Calculated properties

## orthorhombic InS
vdW-DF-cx results
density: 5.33 g/cm³
energy above competing phases: -21 meV/atom
experiment: density = 5.18 g/cm³

## Ca₄RhIn (space group P2₁/m), non-spin-polarized
r²SCAN results
density: 3.56 g/cm³
cohesive energy: 3.05 eV/atom
states at Fermi level: 0.584 per eV per atom

## NdCdGa (space group P63mc)
r²SCAN results
density: 7.51 g/cm³
energy above competing phases: 3 meV/atom
states at Fermi level: 0.12 per eV per atom

## Hf₃ZrBN₃ (space group Pm3̄m)
r²SCAN results
density: 11.53 g/cm³
energy above competing phases: 8 meV/atom
cohesive energy: 7.35 eV/atom
states at Fermi level: 0.26 per eV per atom

## Ba₃(AsO₄)₂ (space group R3̄m)
r²SCAN results
density: 5.57 g/cm³
energy above competing phases: -171 meV/atom
cohesive energy: 5.18 eV/atom
experiment: density = 5.6 g/cm³ (trigonal)

## LaSnO (space group P4/nmm)
HSE results
density: 6.50 g/cm³
energy above competing phases: -47 meV/atom

## GdTiO3 (space group Pnma)
r²SCAN results
density: 7.16 g/cm³
energy above competing phases: 2 meV/atom
cohesive energy: 6.94 eV/atom

## Pd₃Ge₄ (space group R3̄m)
r²SCAN results
density: 8.31 g/cm³
energy above competing phases: 125 meV/atom
cohesive energy: 4.21 eV/atom
states at Fermi level: 0.36 per eV per atom

## DyCo₁₂B₆ (space group R3̄m)
r²SCAN results
density: 8.39 g/cm³
energy above competing phases: 23 meV/atom
states at Fermi level: 0.58 per eV per atom

## RbSc(SO4)2 (space group P-3m1)
r²SCAN+rVV10 results
density: 2.89 g/cm³
energy above competing phases: 16 meV/atom
cohesive energy: 5.08 eV/atom

## Ti₂Ni₂Sn (space group P4₂/mnm)
r²SCAN+rVV10 results
density: 7.58 g/cm³
energy above competing phases: 1 meV/atom
cohesive energy: 5.14 eV/atom
states at Fermi level: 0.46 per eV per atom

## GaCr4S8 (space group F-43m)
r²SCAN results
density: 3.68 g/cm³
energy above competing phases: 13 meV/atom
cohesive energy: 4.06 eV/atom
states at Fermi level: 0.72 per eV per atom

## HgHfS₂ (space group R3̄m)
r²SCAN+D4 results
density: 7.35 g/cm³

## La₄CoIn (space group F4̄3m)
r²SCAN+rVV10 results
density: 7.04 g/cm³
energy above competing phases: 47 meV/atom
cohesive energy: 4.33 eV/atom
states at Fermi level: 1.03 per eV per atom

## Gd₅Bi₃ (space group P6₃/mcm)
r²SCAN results
density: 9.71 g/cm³
energy above competing phases: 4 meV/atom
cohesive energy: 4.25 eV/atom
states at Fermi level: 0.38 per eV per atom

## HfPtAl (space group P-62m)
r²SCAN results
density: 12.75 g/cm³
energy above competing phases: 9 meV/atom
cohesive energy: 6.32 eV/atom
states at Fermi level: 0.65 per eV per atom

## HfAs (space group P6₃/mmc)
r²SCAN+rVV10 results
density: 10.56 g/cm³
energy above competing phases: 41 meV/atom
cohesive energy: 6.05 eV/atom
states at Fermi level: 0.46 per eV per atom

## NbVW₂ (space group Immm)
r²SCAN results
density: 13.53 g/cm³
energy above competing phases: 45 meV/atom
cohesive energy: 6.80 eV/atom
states at Fermi level: 0.79 per eV per atom

## CuHgInTe₃ (space group Cm)
r²SCAN results
density: 6.60 g/cm³
energy above competing phases: 4 meV/atom
cohesive energy: 2.57 eV/atom
states at Fermi level: 0.00 per eV per atom

## SbO₂(OH) (space group P2₁/c)
r²SCAN results
density: 5.00 g/cm³
energy above competing phases: 7 meV/atom
cohesive energy: 3.98 eV/atom

## MgPd₃As (space group Pnma)
r²SCAN+rVV10 results
density: 8.62 g/cm³
energy above competing phases: 130 meV/atom
cohesive energy: 4.08 eV/atom
states at Fermi level: 0.36 per eV per atom

## 1T-PtS₂
rev-vdW-DF2 results
density: 7.86 g/cm³
energy above competing phases: -103 meV/atom
experiment: density = 7.85 g/cm³ (hexagonal, 298 K)

## Sc₂Ti₂N₃ (space group C2/m)
r²SCAN results
density: 4.50 g/cm³
energy above competing phases: 40 meV/atom
cohesive energy: 6.36 eV/atom
states at Fermi level: 0.39 per eV per atom

## MgV₃O₈ (space group P2₁/c)
r²SCAN+U results
density: 3.40 g/cm³
energy above competing phases: 3 meV/atom
experiment: MgV3O8 (orthorhombic): density = 3.39 g/cm³

## Cs(H₂SeO₃)(HSeO₃) (space group P1)
r²SCAN+rVV10 results
density: 3.97 g/cm³
energy above competing phases: -20 meV/atom
cohesive energy: 3.67 eV/atom

## Pd5In2 (space group Ibam)
r²SCAN results
density: 10.79 g/cm³
energy above competing phases: 51 meV/atom
cohesive energy: 4.09 eV/atom
states at Fermi level: 0.36 per eV per atom

## Ca₄CdS₅ (space group R3m)
r²SCAN results
density: 2.41 g/cm³
energy above competing phases: 272 meV/atom
cohesive energy: 4.28 eV/atom

## Ce₂Sb (space group I4/mmm)
r²SCAN results
density: 7.15 g/cm³
energy above competing phases: -19 meV/atom
cohesive energy: 4.49 eV/atom
states at Fermi level: 1.36 per eV per atom

## Nb4Cr2Si5 (space group Ibam)
r²SCAN results
density: 6.42 g/cm³
energy above competing phases: 21 meV/atom
cohesive energy: 5.62 eV/atom
states at Fermi level: 0.56 per eV per atom
experiment: density = 6.41 g/cm³ (Si5V6 type, X-ray density, X-ray diffraction)

## LiCrSi₂O₆ pyroxene (space group C2/c)
r²SCAN+U results
density: 3.43 g/cm³
energy above competing phases: -8 meV/atom

## TiSn₂O₆ (space group P4₂/mnm)
r²SCAN+U+rVV10 results
density: 6.13 g/cm³
energy above competing phases: 26 meV/atom

## LaWN3 (space group R3c)
r²SCAN+rVV10 results
density: 9.43 g/cm³
energy above competing phases: -121 meV/atom
cohesive energy: 6.69 eV/atom